LC-ωPBE-D3(BJ)/SMD//B3LYP-D4 run on Si(OSiH₃)F₂-OSiH₃ + NH₂OH(aq) (Si–O cleavage, attack via the etchant's O, SiO₂ cluster model), 3 further explicit waters, etchant at 1 mol/L, associative path (remark: this method missed its lab check) finished: Gibbs energy change ΔG for forming the prereaction complex from the separated reactants at 25 °C = 29.2 kJ/mol, free energy of the Si–O bond-forming transition state TS1 relative to the isolated reactants at 25 °C = 37.8 kJ/mol, free-energy difference at 25 °C (first intermediate, an adduct, minus separated reactants) = 0.8 kJ/mol, ΔG of TS2 vs. separated reactants (Si–O formation, 25 °C) = 23.9 kJ/mol, free energy of intermediate 2 (an adduct) with respect to the isolated reactants at 25 °C = 16.7 kJ/mol, Gibbs free energy change at 25 °C from the separated reactants to the third transition state (3 H transfers) = 44.1 kJ/mol
r2SCAN+rVV10 run on orthorhombic Pca2₁ Hf₀.₅Zr₀.₅O₂, clamped to the polar phase's (111) plane at -2% biaxial strain, in its own lowest orientation, one quasi-random Hf16Zr16O64 cell (remark: not checked against measurements) finished: shortest axis of the pseudocubic unit cell = 5.013 Å, intermediate pseudocubic lattice parameter = 5.025 Å, maximum pseudocubic lattice parameter = 5.202 Å
ωB97X-D3(BJ) run on gaseous Si(OH)2⁺, doublet, cation of: dihydroxosilicon finished: vibrational zero-point energy = 0.753 eV, lowest harmonic vibrational frequency = 310 1/cm, max. harmonic vib. freq. = 3834 1/cm
DFT-PBEsol run on wurtzite AlN with Zn on 6.25% of the cation sites and Mo on 2.08% of the cation sites, stress-free, one quasi-random Al44Zn3MoN48 cell (remark: the same calculation in r2SCAN+rVV10 missed its lab check) finished: ε∞ (E ⊥ c) = 4.93, ε_∞ parallel to c = 5.33
HSE06 on r2SCAN geometries run on non-crystalline In–Ga–Zn oxide with [In]:[Ga]:[Zn] = 1:1:2, O atom (neighbours Ga at 1.83 Å (which has 3 O), Zn at 1.95 Å (4 O), Zn at 1.97 Å (4 O); 2.77 Å from the defect) at an O vacancy (charge +1; the missing O was bonded to 1 In, 1 Ga and 2 Zn; nearest metals Ga at 1.9 Å, Zn at 1.9 Å, In at 2.1 Å, Zn at 2.4 Å and In at 3.3 Å) (remark: not checked against measurements; a learned potential made the glass; it may ionize in a larger cell; this form is never the stable one in HSE06) finished: isotropic component of the ¹⁷O hyperfine tensor = -49.3 MHz, smallest-magnitude principal value of the ¹⁷O hyperfine tensor = -37.3 MHz, ¹⁷O hyperfine principal value (intermediate in magnitude) = -37.6 MHz, ¹⁷O hyperfine coupling A_zz (largest-magnitude principal value) = -72.9 MHz
DFT-r2SCAN run on H interstitial in amorphous In-Ga-Zn-O (In:Ga:Zn = 2:2:1), 168-atom sample no. 2 (remark: a learned potential made the glass; not checked against measurements) finished: mean ΔE over all O sites (reference: most stable form found), charge +1 = 0.91 eV, standard deviation of the O-site energies, all sites, +1 charge state = 0.38 eV
DD-PBE0 on r2SCAN+rVV10 geometries run on perovskite-phase SrZrO₃, (001) film at +1% biaxial strain, space group Pnma (remark: not checked against measurements) finished: theoretical band-gap energy = 5.75 eV
B3LYP-D4/C-PCM with no outer waters run on [CdF₃(OH)]2- in aqueous media, tetrahedral, singlet finished: bond distance between Cd and F = 2.172 Å, Cd–O(hydroxide) bond distance = 2.160 Å
r2SCAN + Landauer transport run on Cl solute at the fcc Cu Σ5 (001) twist boundary, substituting for Cu, 3.13 solute atoms per nm² (remark: this method missed its lab check on pure metals' clean boundaries; the solute changed the boundary's structure; may not be converged) finished: excess specific resistance relative to the clean boundary = 0.42 fΩ m², area-specific resistance = 0.578 fΩ m², mean electron reflection probability = 39.0 %, Landauer G/A = 0.6745 ×10¹⁵ S/m²
CCSD(T)//PBE0-D3(BJ) run on gas-phase reaction Cu2I2 → 2 CuI (remark: not checked against measurements) finished: enthalpy change of dissociation at 298 K = 244.3 kJ/mol
r2SCAN-D4//ωB97X-D3(BJ) run on gas-phase dissociative ionization e⁻ + LaH(OMe)2 → LaH(OMe) + OCH3⁺ (rearranged) + 2 e⁻ (remark: not checked against measurements) finished: thermodynamic threshold energy at 0 K = 11.96 eV
DFT-r2SCAN run on t-Hf₀.₇₅Zr₀.₂₅O₂:La (P42/nmc) with 12.5% La on the cation sublattice and 3.12% charge-compensating V_O on the O sublattice, stress-free, one quasi-random Hf21Zr7La4O62 cell (remark: the same calculation in r2SCAN+rVV10 missed its lab check; the tetragonal cell is distorted, and is tetragonal only on average; nearer to cubic than to tetragonal) finished: tr(ε^S)/3 (static, relative) = 34.0, lowest principal static dielectric constant at constant strain = 29.1, intermediate principal static dielectric constant (strain-clamped) = 29.4, maximum principal static dielectric constant, strain-clamped = 43.6
ωB97M-V//ωB97X-D3(BJ) run on the gas-phase dissociative ionization e⁻ + TaO(OMe) → TaO⁺ + OCH3 + 2 e⁻ (remark: not checked against measurements; spin-contaminated) finished: thermodynamic threshold energy at 0 K = 12.62 eV
ωB97M-V//ωB97X-D3(BJ) run on electron-impact cracking of TaO(OH) gas to Ta(OH)⁺ + O + 2e⁻ (remark: not checked against measurements; spin-contaminated; a ground state's spin is unsure) finished: thermodynamic threshold energy at 0 K = 14.94 eV
rev-vdW-DF2 run on the reaction CH3C(C)(CH3)NH2* → CH3C(C)CH3* + NH2* on Ir(111) (remark: not checked against measurements) finished: reaction energy relative to isolated adsorbed species, without coadsorbate interactions = -0.23 eV
scalar-relativistic LDA run on two-atom system of uncharged N and Ir in free space, lowest electronic state found, head-on collision, by centre-of-mass energy (remark: not checked against measurements; lacks spin-orbit coupling, which matters here) finished: minimum approach distance at an energy of 1 eV = 1.236 Å, minimum approach distance at an energy of 3 eV = 1.210 Å, minimum approach distance at an energy of 10 eV = 1.141 Å, minimum approach distance at an energy of 30 eV = 1.024 Å, minimum approach distance at an energy of 100 eV = 0.844 Å
r2SCAN with HSE06 band edges run on α-Al₂O₃ (space group R3̄c, rhombohedral), tungsten atom occupying an aluminum lattice site (remark: spin-orbit coupling matters here, and is left out; less sure for a partly filled d or f shell; an unsure finite-size correction; the host's gap may be too narrow) finished: ε(+2/+3) − E_v = 2.41 eV, E_c − ε(+2/+3) = 5.70 eV
HSE06 on r2SCAN+rVV10 geometries run on freestanding ZrO₂ membrane with (100) faces and 6 cation layers, derived from the monoclinic P21/c polymorph, with 1 NH3 taken up on each face per 28 Å² cell (remark: not checked against measurements) finished: surface energy σ (mean of both faces, relative to the crystal and free NH3 at 0 K) = 0.86 J/m², energy with respect to the bulk monoclinic (P21/c) phase and isolated NH₃ at 0 K = 248.3 meV per cation, integral adsorption energy per NH₃, starting from the uncovered film (negative for exothermic uptake) = -1.318 eV
HSE06-D3(BJ)//r2SCAN+rVV10 run on Si(100)-(2×1):I with one I on each dimer atom, etch step (*Si)2(*SiI)SiI + I(g) → (*Si)2SiI2 + *SiI• (I• breaking the Si-Si dimer bond), 1.18 nm² cell (remark: not checked against measurements; includes the strain of a crowded layer; without the halogen atom's spin-orbit coupling) finished: adsorption energy before reaction (negative if bound) = -0.58 eV
PBE0-D3(BJ)//ωB97X-D3(BJ) run on gaseous IrCp(CO), name: carbonyl(cyclopentadienyl)iridium (remark: not checked against measurements; a ground state's spin is unsure) finished: IP_vert = 7.18 eV, IP_ad = 6.94 eV, EA_v = 1.28 eV, adiabatic electron affinity = 1.56 eV
transition-state theory on rev-vdW-DF2//r2SCAN+rVV10 run on W(110) (clean surface), reaction [CH3S]* + HfCp(NMe2)3 → NMe2* + [CH3S]Hf(C5H5)(NMe2)2 (HfCp(NMe2)3 = (cyclopentadienyl)tris(dimethylamido)hafnium) at a full inhibitor layer of methanethiol (bound by MeSH → CH3S* + ½ H2; 8.1 per nm²), less one molecule per cell,, 1.48 nm² cell, gas at 10 Pa (remark: not checked against measurements; from a constrained structure, not a true saddle; its electronic state is in doubt; the final products' energy is unknown; the reference layer relaxed to a lower form; with estimated vibrations) finished: log₁₀ of the net reaction rate per surface site (s⁻¹) at 150 °C, side reactions ignored = -63.0, log₁₀ of the net reaction rate per surface site (s⁻¹) at 250 °C, side reactions ignored = -52.3, log₁₀ of the net reaction rate per surface site (s⁻¹) at 350 °C, side reactions ignored = -45.1
PBE0-D3(BJ)//ωB97X-D3(BJ) run on reaction RhH(CO)₄(g) + SiH₄(g) → Rh(SiH₃)(CO)₄(g) + H₂(g) (remark: not checked against measurements) finished: enthalpy of reaction at 298 K = -34.1 kJ/mol
r2SCAN with HSE06 band edges run on sinoite (Si₂ON₂), phosphorus atom occupying a nitrogen lattice site (remark: such peaks were too low in GaN) finished: peak emission energy E_em for hole capture at charge -2 (if radiative) = 2.67 eV
r2SCAN+rVV10//rev-vdW-DF2 run on NH₃* → NH₂* + H* on Mo(110) precovered with 1.1 C₆H₆/nm², 1.75 nm² cell (remark: the same calculation in rev-vdW-DF2 missed its lab check on clean surfaces' barriers) finished: reaction barrier measured from the adsorbed reactant = 0.79 eV, reverse activation energy relative to the separately adsorbed products = 1.74 eV
transition-state theory on r2SCAN+rVV10 run on a-Si₃N₄ with 4.3 NH₂/nm² and 4.3 NH/nm², etch step (*N)3Si(NH2) + HF(g) + H2O(g) → (*N)2SiF(NH2) + *NH + H2O(g) (HF breaking the Si-N back bond, with H2O as the proton's relay), at the Si that starts bonded to N at 1.73, N at 1.73, N at 1.79 and N at 1.79 Å, whose 1.79 Å bond breaks, 1.16 nm² cell (remark: this method missed its lab check on barriers; a higher saddle may lie on the way; a lower path may exist; its edge-sharing tetrahedra may be unusually reactive; one patch of a glass that a learned potential made; one site of one small amorphous model; the surface is metastable, as it has a lower form) finished: log10(k/s⁻¹) for barrier crossing from the adsorbed state at 25 °C = -8.2, log10(k/s⁻¹) for barrier crossing from the adsorbed state at 250 °C = 1.0, log10(k/s⁻¹) for barrier crossing from the adsorbed state at 600 °C = 6.0
rev-vdW-DF2 with HSE06 band edges run on ZnInGaO₄ (space group R3m, rhombohedral), arsenic atom occupying a gallium lattice site, with the pure elements as reservoirs (remark: not checked against measurements) finished: formation energy for E_F in the middle of the band gap = 1.75 eV, stable charge state q at midgap E_F = 2 e
DD-PBE0 run on interstitial H in amorphous In-Ga-Zn oxide (In:Ga:Zn = 3:2:1), mean over samples (remark: a learned potential made the glass; not checked against measurements; some of its traps are shallow in r2SCAN, and may ionise in a larger cell) finished: thermodynamic (+1/-1) level measured downwards from the conduction band minimum, with the site optimized separately for each charge state = -0.25 eV
r2SCAN-D4//ωB97X-D3(BJ) run on reaction Si(CF₃)₄(g) → Si(CF₃)₃(g) + CF₃(g) (remark: not checked against measurements) finished: bond dissociation energy (BDE) at 0 K = 3.25 eV
r2SCAN+rVV10 run on free-standing monolayer 1H-MoS₂ at 2% biaxial tension with two S vacancies, one in each face and as close as possible, plus one adsorbed Ag atom, where it lands, in a periodic sheet of 79 atoms finished: highest occupied level relative to vacuum on the atom side = -5.23 eV, LUMO level, with the atom-side vacuum level as zero = -4.71 eV
spin-polarized r2SCAN+rVV10 on geometries relaxed without spin run on short-circuited MoN/wz-AlN/MoN heterostructure (Mo-terminated electrodes, all layers (0001)-oriented), 8 cation planes thick, NiAs-type MoN strained to fit the film, abrupt single-domain model (remark: the same calculation in HSE06 missed its lab check) finished: electron injection barrier at the electrode from which the polarization points away = 2.46 eV, n-type Schottky barrier with polarisation pointing towards the interface = 3.11 eV, E_F − E_V at the interface that the polarisation points away from = 2.48 eV, Φ_p (P pointing toward the interface) = 1.83 eV
ωB97X-D3(BJ) run on intermediate species in the vapor-phase ligand exchange of HfF₄ with Al(CH₃)₂Cl producing HfClF₃ and Al(CH₃)₂F, singlet, with both the old and the new bonds finished: r_Al–F (bond formed during the reaction) = 1.78 Å, Mayer bond order (MBO) of the Al–F bond created during the reaction = 0.66
harmonic transition-state theory on r2SCAN+rVV10//rev-vdW-DF2 run on reaction Al(N(CH3)2)2(acac)* → Al(N(CH3)2)2* + acac* on Al-terminated RuAl(100), acac: acetylacetonate (remark: the same calculation in rev-vdW-DF2 missed its lab check on barriers) finished: log10 of the rate constant of the forward reaction in s⁻¹ at 200 °C = -7.8, log10 of the rate constant of the forward reaction in s⁻¹ at 300 °C = -4.3, log10 of the rate constant of the forward reaction in s⁻¹ at 400 °C = -1.8, log10 of the reverse rate constant in s⁻¹ at 300 °C, per site at unit coverages = 6.0, log10 of the reactive sticking coefficient at 300 °C = 0.0